Computed values

Zn2SiS4 (space group I-42d) by HSE06 → density 3.343 g/cm^3, ⟨dNN⟩ 2.186 Å, lattice constant a 8.469 Å, c lattice constant 7.953 Å, average distance from the S site to the atoms in its nearest-neighbour shell 2.129 Å
zinc manganese fluoride ZnMnF6 (space group P312) by PBEsol → density 4.338 g/cm^3, ⟨dNN⟩ 1.845 Å, lattice constant a 4.794 Å, c lattice constant 4.506 Å, average distance from the Zn site to its 6 nearest neighbors 2.032 Å
intermetallic CoPt2NiAl4 (space group Cmmm) by r2SCAN → density 9.878 g/cm^3, ⟨dNN⟩ 2.523 Å, lattice constant a 6.125 Å, unit-cell edge length b 11.91 Å, c lattice constant 2.838 Å, average distance from the Co site to its 14 nearest neighbors 2.686 Å
CdTi2C (space group R-3m) by r2SCAN → density 6.127 g/cm^3, ⟨dNN⟩ 2.347 Å, lattice constant a 3.092 Å, c lattice constant 21.62 Å, average distance from the Cd site to its 12 nearest neighbors 3.072 Å
CsTlIn2ICl3 (space group Cm) by r2SCAN → density 4.496 g/cm^3, ⟨dNN⟩ 2.979 Å, lattice constant a 13.42 Å, unit-cell edge length b 10.39 Å, c lattice constant 9.285 Å, β angle of the conventional unit cell 114.1 degrees
Pb2TiBiSe6 (space group R-3) by r2SCAN → density 6.653 g/cm^3, ⟨dNN⟩ 2.691 Å, lattice constant a 7.324 Å, c lattice constant 18.46 Å, average distance from the Pb site to its 6 nearest neighbors 3.020 Å
Pb5MgSe3Te3 (space group P3m1) by HSE06 → density 7.647 g/cm^3, ⟨dNN⟩ 3.066 Å, lattice constant a 4.401 Å, c lattice constant 21.75 Å, average distance from the Mg site to its 6 nearest neighbors 2.952 Å
ordered AlAs0.375Sb0.625 (space group R3m), R3m order with 38% unlike pairs by HSE06 → density 4.055 g/cm^3, ⟨dNN⟩ 2.551 Å, lattice constant a 4.233 Å, c lattice constant 83.06 Å
intermetallic Ti3Cu5Al2 (space group P4/mmm) by r2SCAN → density 6.263 g/cm^3, ⟨dNN⟩ 2.591 Å, lattice constant a 2.863 Å, c lattice constant 16.66 Å, average distance from the Cu site to the atoms in its nearest-neighbour shell 2.712 Å
La3Ru2Ge3 (space group C2/m) by r2SCAN → density 7.350 g/cm^3, ⟨dNN⟩ 2.717 Å, lattice constant a 16.32 Å, unit-cell edge length b 4.497 Å, c lattice constant 5.254 Å, β angle of the conventional unit cell 101.2 degrees
MgGaSiN3 (space group Cc) by r2SCAN → density 4.182 g/cm^3, ⟨dNN⟩ 1.821 Å, lattice constant a 9.506 Å, unit-cell edge length b 5.498 Å, c lattice constant 4.988 Å, β angle of the conventional unit cell 90.06 degrees
intermetallic CuRu4Ni3 (space group P2/m) by r2SCAN → density 10.85 g/cm^3, ⟨dNN⟩ 2.542 Å, lattice constant a 4.514 Å, unit-cell edge length b 2.599 Å, c lattice constant 8.510 Å, β angle of the conventional unit cell 99.14 degrees
intermetallic Sr6ZnIn (space group Cmmm) by r2SCAN → density 3.372 g/cm^3, ⟨dNN⟩ 3.594 Å, lattice constant a 8.159 Å, unit-cell edge length b 20.84 Å, c lattice constant 4.088 Å, average distance from the In site to its 8 nearest neighbors 3.481 Å
CaNiSi2 (space group P63/mmc) by r2SCAN → density 3.736 g/cm^3, ⟨dNN⟩ 2.492 Å, lattice constant a 3.857 Å, c lattice constant 10.69 Å, min. NN distance for Ni 2.321 Å
CdZn2S3 (space group P3m1) by PBEsol → density 4.467 g/cm^3, ⟨dNN⟩ 2.361 Å, lattice constant a 3.886 Å, c lattice constant 19.29 Å, average distance from the S site to its 4 nearest neighbors 2.394 Å
ordered In0.5Ga0.5As0.5Sb0.5 (space group Pmmn) by PBEsol → density 7.055 g/cm^3, ⟨dNN⟩ 2.836 Å, lattice constant a 5.314 Å, unit-cell edge length b 5.627 Å, c lattice constant 6.001 Å, average distance from the Ga site to its 8 nearest neighbors 2.971 Å
zinc lead tin telluride ZnPb2SnTe4 (space group P2/m) by r2SCAN → density 7.378 g/cm^3, ⟨dNN⟩ 3.067 Å, lattice constant a 7.661 Å, unit-cell edge length b 4.440 Å, c lattice constant 7.770 Å, β angle of the conventional unit cell 109.2 degrees
FeSi-type chromium monosilicide, -1.5% uniaxial strain along [110] by r2SCAN → density 5.660 g/cm^3, ⟨dNN⟩ 2.279 Å, minimum first-shell distance around Cr 2.270 Å, longest Cr bond length in the first coordination shell 2.813 Å, mean transverse strain ε_trans 0.384 %; vs experiment: unstrained CrSi (cubic, P213): density 5.43 g/cm³ (theoretical density)
LaTeO (space group Cmce) by r2SCAN → density 6.586 g/cm^3, ⟨dNN⟩ 2.554 Å, lattice constant a 14.12 Å, unit-cell edge length b 6.357 Å, c lattice constant 6.349 Å, average distance from the Te site to the atoms in its nearest-neighbour shell 2.793 Å
intermetallic RuCo3Ni2 (space group Amm2) by r2SCAN → density 9.728 g/cm^3, ⟨dNN⟩ 2.471 Å, lattice constant a 4.102 Å, unit-cell edge length b 2.515 Å, c lattice constant 13.08 Å, average distance from the Ru site to its 12 nearest neighbors 2.536 Å
intermetallic Ta5Zr2 (space group I4/mmm) by r2SCAN → density 13.21 g/cm^3, ⟨dNN⟩ 2.884 Å, lattice constant a 3.339 Å, c lattice constant 24.52 Å, average distance from the Zr site to its 8 nearest neighbors 3.097 Å
zirconium niobium silicide Zr3NbSi2 (space group Cmcm) by r2SCAN → density 6.335 g/cm^3, ⟨dNN⟩ 2.692 Å, lattice constant a 5.270 Å, unit-cell edge length b 9.287 Å, c lattice constant 9.057 Å, average distance from the Zr site to its 15 nearest neighbors 3.165 Å
sodium nickel fluoride (space group Pm-3m) by r2SCAN → density 3.820 g/cm^3, ⟨dNN⟩ 2.123 Å, lattice constant a 3.921 Å, average distance from the Na site to its 12 nearest neighbors 2.773 Å
copper germanium telluride (space group Cm), Cm order by r2SCAN → density 5.968 g/cm^3, ⟨dNN⟩ 2.560 Å, lattice constant a 7.386 Å, unit-cell edge length b 12.71 Å, c lattice constant 7.324 Å, β angle of the conventional unit cell 109.5 degrees; vs experiment: Cu2GeTe3 (tetragonal): density 5.95 g/cm³
magnesium cadmium zinc sulfide Mg3CdZn2S6 (space group Cm) by PBEsol → density 3.234 g/cm^3, ⟨dNN⟩ 2.380 Å, lattice constant a 14.57 Å, unit-cell edge length b 3.943 Å, c lattice constant 9.418 Å, β angle of the conventional unit cell 105.2 degrees
SbInF6 (space group R-3) by r2SCAN → density 4.560 g/cm^3, ⟨dNN⟩ 2.102 Å, lattice constant a 5.387 Å, c lattice constant 15.24 Å, average distance from the Sb site to its 6 nearest neighbors 2.189 Å
V3IrNi3Si5 (space group R3m) by PBEsol → density 6.630 g/cm^3, ⟨dNN⟩ 2.328 Å, lattice constant a 3.811 Å, c lattice constant 39.52 Å, average distance from the Ir site to its 8 nearest neighbors 2.458 Å
zincblende Si0.5Ge0.5, +1% uniaxial strain along [001] by HSE06 → density 3.899 g/cm^3, ⟨dNN⟩ 2.406 Å, minimum first-shell distance around Ge 2.406 Å, longest Ge bond length in the first coordination shell 2.406 Å, mean transverse strain ε_trans -0.245 %
chromium(III) fluoride (space group Pm-3m) by PBEsol → density 5.179 g/cm^3, ⟨dNN⟩ 2.312 Å, lattice constant a 3.269 Å, average distance from the F site to its 12 nearest neighbors 2.312 Å; vs experiment: CrF3 (R-3c): density 3.8 g/cm³ (288 to 298 K)
In3IrO6 (space group R-3) by r2SCAN → density 8.227 g/cm^3, ⟨dNN⟩ 2.094 Å, lattice constant a 9.066 Å, c lattice constant 10.77 Å, average distance from the In site to its 6 nearest neighbors 2.200 Å
Au2Te2Se (space group C2/m) by r2SCAN (remark: doubtful: the cells may differ in a second way, such as a distortion that only some of them made, so their differences needn't come from the stated change) → density 10.18 g/cm^3, c lattice constant 8.557 Å
MgCo2AsP (space group Fmm2), Fmm2 order by r2SCAN → density 5.955 g/cm^3, ⟨dNN⟩ 2.354 Å, lattice constant a 5.485 Å, unit-cell edge length b 16.38 Å, c lattice constant 9.237 Å